K3ErBi2S6 (C2/m) was studied in hybrid DFT (HSE06) (remark: 4f levels left out), where its computed direct band gap equals 2.82 eV.

Within r2SCAN+rVV10, triclinic C$_{14}$H$_{10}$N$_{4}$O$_{4}$ (#2) is found to have a computed direct band gap of 2.82 eV.

triclinic C$_{15}$H$_{14}$Cl$_{2}$FNO$_{3}$ (#2) was studied in hybrid DFT (HSE06), where its computed direct band gap equals 4.33 eV and its computed E$_{g}$^SOC equals 4.28 eV.

Within hybrid DFT (HSE06), monoclinic Sr$_{2}$BiRuO$_{6}$ (#12) is found to have a computed direct band gap of 1.34 eV.

Within hybrid DFT (HSE06), orthorhombic ordered CdSe$_{0.75}$S$_{0.25}$ (#31) is found to have a computed direct band gap of 1.72 eV and a computed E$_{g}$^SOC of 1.63 eV.

Within hybrid DFT (HSE06), trigonal Rb$_{3}$LiPu$_{2}$O$_{9}$ (#164) is found to have a computed direct band gap of 2.70 eV.

rhombohedral Tl$_{3}$NpSb$_{3}$S$_{8}$ (#166) was studied in hybrid DFT (HSE06), where its computed direct band gap equals 0.76 eV.

Within hybrid DFT (HSE06), ordered Cs1.5Rb0.5KAs (P3m1, No. 156) is found to have a computed direct band gap of 0.82 eV and a computed E$_{g}$^SOC of 0.63 eV.

Cs3Cd2GeBr9 (P-3m1) was studied in hybrid DFT (HSE06), where its computed direct band gap equals 2.84 eV and its computed E$_{g}$^SOC equals 1.65 eV.

trigonal Ba$_{3}$In$_{2}$MoO$_{9}$ (#164) was studied in hybrid DFT (HSE06), where its computed direct band gap equals 3.05 eV and its computed E$_{g}$^SOC equals 2.98 eV.

monoclinic YAgSnS$_{3}$ (#12) was studied in hybrid DFT (HSE06), where its computed direct band gap equals 1.86 eV, its computed E$_{g}$^SOC equals 1.48 eV and its computed lowest direct energy gap with spin–orbit effects equals 1.83 eV.

Within hybrid DFT (HSE06), monoclinic Tl$_{3}$PaSn$_{2}$S$_{6}$ (#12) is found to have a computed direct band gap of 1.92 eV, a computed E$_{g}$^SOC of 1.68 eV and a computed lowest direct energy gap with spin–orbit effects of 1.80 eV.